DFT results

Compound; Space group; Method; Remark; Result; measured
BaY₂Si₃O₁₀; P2₁/m; r²SCAN; without LO-TO splitting; highest zone-center phonon frequency 1064 cm-1; -
PtSnS; Pca2₁; HSE06; -; "calculated least direct gap 1.25 eV; density 9.98 g/cm³; energy above competing phases -89 meV/atom"; PtSnS (orthorhombic): density = 10.06 g/cm³ (X-ray density)
BaGaSbO; Pmn2₁; r²SCAN; -; "hole mass in the heaviest direction 10.76 mₑ; holes' distance to the next band at their edge 0.20 eV; electrons' least distance to the next band, among the states near their edge 0.17 eV; holes' least distance to the next band, among the states near their edge 0.05 eV; distance from the electrons' edge to the other spin's 0.00 eV; distance from the holes' edge to the other spin's 0.00 eV"; -
TiZn₁₂; I4/mmm; a learned potential, at 300 K with vibrations, on a structure that the potential relaxed and DFT didn't; -; volume at 300 K with vibrations by a learned potential 15.04 Å³ per atom; -
Sr₂YTaO₆; I4/m; HSE06; -; net magnetic moment 0.00 μB/atom; -
CsFeP2O7; P21/c; r2SCAN+U; -; formation energy -2.40 eV/atom; -
HfSeS; P3̄m1; HSE06; -; calculated least direct gap 1.84 eV; -
Nb₃C₂Se₂; R3̄m; optB86b-vdW; -; "density 7.04 g/cm³; states at Fermi level 0.27 per eV per atom"; -
Ni₁₁P₄; P1; r²SCAN; -; volume 11.3 Å³/atom; -
Sr₃SbAs; R3̄; r²SCAN; -; formation energy -1.25 eV/atom; -
ordered Sr₀.₅Ca₀.₅O; R3̄m; r²SCAN; -; volume 15.4 Å³/atom; -
RaGe₂Br₆; P4/mmm; r2SCAN+rVV10 with independent particles and r2SCAN+rVV10's gap; -; "electronic permittivity by independent particles 6.79; spread of the onset of absorption between polarisations 0.49 eV"; -
CsBiTa₂O₇; Pmc2₁; r²SCAN; -; net magnetic moment 0.00 μB/atom; -
KGeP; P6₃mc; r2SCAN+rVV10; -; mean electron effective mass 0.33 m_e; -
WOSeCl6; C2; r2SCAN+rVV10; -; "density 3.61 g/cm³; energy above competing phases 47 meV/atom; cohesive energy 3.48 eV/atom"; -
SbTeI; C2/m; r2SCAN+rVV10; -; calculated Kane energy of the transition across the least direct gap 1.19 eV; -